First-principles data

PET-MAD-S 1.6 (machine-learned potential) run on BaPt2GeBi in P21/m finished: compression modulus = 79 GPa
r2SCAN+rVV10 run on orthorhombic silicon disulfide, Rh substitutional on Si, 10% Rh finished: total spin moment per cell = 1 μ_B, largest atomic spin magnetic moment = 0.480 μ_B
SevenNet-0 (machine-learned potential) run on LaCuO₃ in R-3c, no. 167, S substitutional on O, 1 in 24 finished: substitutional energy = 2.55 eV
r2SCAN run on Au in Im-3m, Zr substituting for Au, 1 in 32 finished: density of electronic states g(E) within roughly 0.4 eV on either side of the Fermi level = 0.271 states/eV per atom
r2SCAN run on FeAl₂ in Fd-3m, no. 227, neutral Fe vacancy, 24-atom cell finished: mean outward displacement of first-shell atoms from the defect site = -0.010 Å, greatest distance moved by any host atom = 0.165 Å
PBEsol run on LaLuTa₂N₄O₂ in Fmm2, no. 42 finished: threshold energy for strong absorption (10 per micrometer) = 1.660 eV, reflectance (589 nm) = 35.65 %, refractive index at 589 nm = 3.720, k (589 nm) = 0.918, refractive index at 193 nm = 2.244, k (193 nm) = 1.397
r2SCAN run on Ba2CuTeO6 in I4/mmm finished: density of electronic states g(E) within roughly 0.4 eV on either side of the Fermi level = 0.079 states/eV per atom, spin polarization near the Fermi level = -87.15 %, largest atomic spin magnetic moment = 0.681 μ_B
PBEsol run on Sr₂B₂S₅ in P1, no. 1, K substitutional on Sr (8-fold site), 1 in 8 finished: substitutional energy = 3.29 eV
LDA run on Li4CuNCl2 in Immm, (010) surface, 14.7 Å film (remark: doubtful: the gap is so narrow that the bands may be crossed or inverted) finished: calculated bandgap = 0.04 eV
r2SCAN run on K₃HWOS₄ in Pmn2₁, no. 31, I substitutional on S (site 2 of 3), 1 in 16 (remark: doubtful: two programs disagree under PBEsol) finished: largest atomic spin magnetic moment = 0.288 μ_B
r2SCAN run on Pt2Ni in I4/mmm, (001) surface, 5.5 Å film finished: vacuum work function = 5.39 eV
PBEsol run on (100)-oriented CsK₂AsO₄ surface in I-42m, no. 121, 9.6 Å film finished: IP = 5.33 eV